Crystal	Symmetry	System	Functional	Remark	Emission peak if radiative (electron capture at charge +2) [eV]
zinc-blende gallium monophosphide	F-43m	interstitial Ti atom	r2SCAN with HSE06 band edges	a lower state may be missing; such peaks were too low in GaN	1.53